First-principles data

compound; symmetry; system; functional; remark; result
L12 TiCo₃; -; -3% (110) biaxial strain; r²SCAN; doubtful; "N(E) within ~0.2 eV of E_F 0.820 states/eV per atom; mean Fermi velocity ⟨v_F⟩ 2.858 10⁵ m/s; spin polarization near E_F -91.28 %; max. atomic spin moment m_s 1.327 Bohr magnetons; E_strained − E_unstrained 27.04 meV atom⁻¹; average in-plane stress (tensile positive) -12.59 GPa"
AgInSeS; R3m; -; HSE06; -; cell volume per atom 21 Å^3/atom
Mn2Ru4SiGe; P4/mmm; -; HSE06; -; "transverse elastic wave velocity in the polycrystal 3.761 km s⁻¹; θ_D from the mean sound velocity 528.5 K"
trigonal In₅GaN₃As₃; P3m1, no. 156; external pressure of 5 GPa; MACE-MPA-0 (machine-learned potential); -; cell volume per atom 17 Å^3/atom